Computed values

Crystal & Symmetry & Method & Remark & Energy of mixing from InAl3O6 and InGa3O6 in the R3 structure [meV/atom] \\
\hline
InAl2GaO6 & R3 & DFT (PBE) & doubtful: it includes the strain energy of another functional's geometry & 11.46 \\